1. WC-type vanadium nitride(11-20) surface (P-6m2), 8.1 Å film: DFT-PBEsol surface energy γ 3.7 J m⁻²
2. TaTe4 (tantalum tetratelluride) (P4/mcc), (110) facet, 18.8 Å film: DFT-PBE workfunction 4.0 eV
3. W6Mo (C2/m): DFT-r2SCAN D(E) averaged from about 0.4 eV below to about 0.4 eV above EF 0.441 states/eV per atom
4. FeB-type titanium monosilicide(001) surface, 7.4 Å film: DFT-PBE (remark: doubtful: it includes the strain energy of another functional's geometry) surface energy γ 2.4 J m⁻²
5. alpha-gallium(III) oxide(0001) surface (R-3c), 9.0 Å film: DFT-PBEsol calculated band gap Eg 2.9 eV; vs lab value: bulk Ga2O3 (α, corundum, R-3c): band gap = 5.1 eV
6. Ga3AlP4 (P-4m2), substitutional Si impurity at the P site (next to 4 Ga), 1 in 16: PET-OMat-S (machine-learned potential) ΔE_sub 1.6 eV
7. Na5InS4 (P21/m): vdW-DF-cx atomic volume 24 A^3/atom
8. beta-silicon nitride, substitutional Ga impurity at the Si site, 1 in 12: PW91 (remark: doubtful: it includes the strain energy of another functional's geometry) ΔE_sub 3.4 eV
9. Al8Se5S3 (P3m1), neutral Al vacancy (site 5 of 8), 48-atom cell, from the pure elements: PET-OMat-S+D3(BJ) (machine-learned potential) formation energy E_f 2.5 eV
10. Ga4AlSb5(11-20) surface (R3m), 8.8 Å film: PBEsol+D3 calculated minimum direct band gap 0.983 eV; vs lab value: Al0.2Ga0.8Sb (alloy, F-43m): band gap = 0.94 eV (300 K, cast ingot, p-type 8.6e17 to 2.8e18 cm-3, optical)
11. AuAg5 (P-3m1), neutral Ag self-interstitial, 24-atom cell: DFT-PBEsol maximum change in position of a host atom 0.892 Å
12. Ge3C(11-20) surface (P-6m2), 5.4 Å film: DFT-PBEsol mean nearest-neighbor separation 2.086 Å, film thickness (nucleus to nucleus) 4.686 Å, minimum nearest-neighbour distance 1.345 Å
13. ZrS2 (zirconium disulfide), neutral S vacancy in a sheet, under -0.75% of biaxial strain in its plane, 36-atom cell, S-rich: DFT-r2SCAN (remark: doubtful: it includes the strain energy of another functional's geometry) formation energy E_f 3.4 eV
14. ZnSnO3 (zinc metastannate) (C2/m): rigid-ion Morse (force field) (remark: without LO-TO splitting) maximum zone-center phonon frequency (no LO-TO splitting) 786 cm-1
15. ZrTiN2 (R-3m), substitutional O impurity at the N site (next to 3 Ti and 3 Zr), 1 in 16: DFT-r2SCAN D(E) averaged from about 0.4 eV below to about 0.4 eV above EF 0.364 states/eV per atom
16. Cr2I3Br3, 2D slab: DFT-r2SCAN (remark: doubtful) CBM depth below vacuum 5.1 eV
17. trigonal strontium digermanide(11-20) surface, 4.1 Å film: DFT-HSE06 CBM depth below vacuum 3.5 eV
18. MgSiO3 (magnesium metasilicate) (C2/m), (100) facet, 18.8 Å film: SevenNet-0 (machine-learned potential) surface energy γ 0.1 J m⁻²
19. HfGa(11-20) surface (P-6m2), 7.8 Å film: DFT-r2SCAN D(E) averaged from about 0.2 eV below to about 0.2 eV above EF 0.748 states/eV per atom
20. orthorhombic SiS2 (Ibam), neutral S vacancy, 36-atom cell: r2SCAN+D3(BJ) average nearest-neighbor outward relaxation at the defect site -0.025 Å, maximum change in position of a host atom 0.338 Å
21. TiMo6 (P-1), neutral Mo vacancy (next to 8 Mo), 28-atom cell, Ti-rich: DFT-r2SCAN formation energy E_f 3.5 eV
22. SnGeBi4Te8 (C2/m): r2SCAN+rVV10 calculated minimum direct band gap 0.599 eV
23. Ag2CuSn(100) surface (Pmn21), 4.7 Å film: DFT-r2SCAN (remark: doubtful: it includes the strain energy of another functional's geometry) surface energy γ 0.8 J m⁻²
24. TiO2(B) (C2/m): HSEsol calculated band gap Eg 4.4 eV; vs lab value: band gap = 3.0 eV (TiO2 (B), n-type)
25. TiZrCN (P4/mmm), neutral Ti vacancy, 32-atom cell, from the pure elements: DFT-r2SCAN formation energy E_f 4.2 eV
26. alpha-quartz germania(0001) surface (P3221), 7.6 Å film: DFT-PBEsol CBM depth below vacuum 5.6 eV
27. Zn3Al2Si3N8 (Pm): HSE06@PBE calculated band gap Eg 3.5 eV
28. CrMnTe2(11-20) surface (P-3m1), 8.4 Å film: DFT (LDA) D(E) averaged from about 0.2 eV below to about 0.2 eV above EF 0.581 states/eV per atom, spin polarisation near the Fermi level -6.53 %, max. atomic spin moment ms 4.389 Bohr magnetons
29. SrCaZr2Al8 (R3m), substitutional Ti impurity at the Zr site (next to 12 Al, 1 Ca and 3 Zr), 1 in 8: DFT-r2SCAN D(E) averaged from about 0.4 eV below to about 0.4 eV above EF 0.447 states/eV per atom
30. V3MoCo4Si4 (P-43m): DFT-PBE formation enthalpy -0.5 eV atom⁻¹
31. HfZrSi2O8 (I-4m2): DFT-PBEsol atomic volume 11 A^3/atom
32. Ag2Ni3Sn2 (C2/m): PET-OMat-S (machine-learned potential) atomic volume 18 A^3/atom